Task: estimate the r²SCAN result for an O atom (bonded to 3 In and 1 Zn; 2.50 Å from the defect) at an O vacancy (charge +2; the missing O was bonded to 3 In; nearest metals In at 2.3 Å, In at 2.4 Å, In at 3.0 Å, Ga at 3.5 Å and In at 3.6 Å) in a-InGaZnO4 (low density, 5.53 g/cc) (remark: such values missed their lab check; a learned potential made the glass; includes a lasting rearrangement of the glass; the sign means little, as η is near 1).
Answer: ¹⁷O C_Q -1.71 MHz and EFG asymmetry parameter η 0.95